potassium beryllium fluoride KBe2F5 (I-42m) by hybrid DFT (HSE06) -> theoretical band gap 9.37 eV
barium lead protactinium oxide Ba2Pb2Pa2O11 (Cmmm) by DFT (r2SCAN) -> volumetric mass density 7.63 g/cm³, ΔE vs. competing phases 47 meV/atom, cohesive energy per atom 5.84 eV per atom
nickel iron fluoride NiFeF6 (C2/m) by r2SCAN+U -> maximum local moment m_max 4.04 Bohr magnetons, spontaneous magnetization 0.23 T
magnesium zinc sulfide Mg3ZnS4 (P-43m) by hybrid DFT (HSE06) -> theoretical lowest direct bandgap 4.10 eV
potassium silver iodide K2Ag3I5 (P3m1) by r2SCAN+rVV10 -> volume 37.9 Å³/atom
lithium calcium fluoride LiCaF3 (Cmcm) by hybrid DFT (HSE06) -> theoretical band gap 10.27 eV
lithium lutetium niobium oxide LiLu2NbO6 (Pnnm) by hybrid DFT (HSE06) -> ΔH_f -3.16 eV per atom
MnAsO4 (manganese(III) arsenate) (P-1), element: Mg by derived from the filling of voids (a learned potential's choice of filling) -> theoretical specific capacity for magnesium insertion 130 mAh/g
lithium gold oxide Li5AuO4 (I-4) by r2SCANh -> theoretical lowest direct bandgap 3.77 eV, volumetric mass density 5.14 g/cm³
manganese vanadium fluoride MnVF5 (C2/c) by r2SCAN+U -> maximum local moment m_max 4.16 Bohr magnetons, spontaneous magnetization 0.00 T, energy of the lowest non-ferromagnetic order relative to the ferromagnetic state -5.9 meV per magnetic atom
potassium cadmium aluminum antimonide KCdAlSb2 (Cmme) by hybrid DFT (HSE06) -> theoretical band gap 0.58 eV
NOW (Pmmn) by the learned potential PET-MAD, at its own relaxed structure and not DFT's -> V (MLIP-relaxed) 12.03 Å³/atom, ML-potential formation energy at its own relaxed geometry -1.043 eV per atom, energy above hull after MLIP-only relaxation 266 meV/atom